Q: What does PBEsol+D3(BJ) give for Cd₂ZnSeTeS (Cc)?
A: The formation enthalpy is -0.46 eV/atom.

Q: What does HSE12s give for diyttrium carbide electride?
A: The electronic DOS in a window of about ±0.4 eV centered on the Fermi energy is 0.569 states/eV per atom.

Q: What does rev-vdW-DF2 give for AgCu2AsS4 (I-42m)?
A: The minimum optical phonon frequency ω_min at the Γ point (imaginary modes negative) is 28.49 1/cm.

Task: estimate the r²SCAN+rVV10 result for RhPt2Pd (P4/mmm).
Answer: cell volume per atom 14.6 Å³/atom

Q: What does DFT (r2SCAN) give for Nb₂SbAu₉ (P3̄m1) (remark: doubtful: a missing or small moment may come from starting with too little spin, or none; without LO-TO splitting)?
A: The highest Γ-point phonon frequency is 176 1/cm.

Task: estimate the PET-OMat-S (machine-learned potential) result for SnSi3 (Pmmn) (-3% uniaxial strain along [010]).
Answer: total energy per atom referenced to zero strain 8.494 meV/atom and σ_uniaxial (tensile > 0) -3.780 GPa

Task: estimate the DFT (r2SCAN) result for BaGaAs (P3m1).
Answer: Debye temperature from elastic constants 221.4 K

Q: What does hybrid DFT (HSE06) give for Ta2RhAl3 (P63/mmc)?
A: The cell volume per atom is 15.2 Å³/atom.